DFT results

With r2SCAN, we obtain for AlB2-type ScB2 (under uniaxial strain of -1.5% in the [1-100] direction, other dimensions fixed) a density of states within about 0.2 eV of the Fermi level of 0.281 states/eV per atom, a mean Fermi velocity of 6.347 10⁵ m/s, an energy relative to the unstrained cell of 3.892 meV/atom and a uniaxial stress, positive in tension of -8.052 GPa.

Calculations on La4Y2O9 (C2/m) (+1% biaxial strain in the (001) plane) with PBE yield an energy relative to the unstrained cell of 0.745 meV/atom and a mean in-plane stress, positive in tension of 0.782 GPa.

With PBEsol, we obtain for Hf1 N4 Si2 (Imma) an electron effective mass of 0.35 m_e.

Calculations on Mo2 S3 Se5 W2 (P3m1) (-1% (0001) biaxial strain) with GLLB-SC yield a hole mass (harmonic mean over directions) of 1.066 m_e.

With PBEsol, we obtain for Cu6 Se8 Ta1 V1 (P-4m2) (+1% (001) biaxial strain) a volume of 22 Å³/atom.

With HSE06@PBE, we obtain for CdZnSi2S6 (R3) a calculated smallest direct gap of 2.454 eV.

With PET-MAD-S 1.6 (machine-learned potential), we obtain for Cu5 Ge2 (R-3m) (-3.6% (0001) biaxial strain, out-of-plane dimension fixed) an energy relative to the unstrained cell of 35.40 meV/atom and a mean in-plane stress, positive in tension of -13.04 GPa.

With r²SCAN+rVV10, we obtain for F6 Ta1 Zr1 (I4/mmm) a volume of 18 Å³/atom.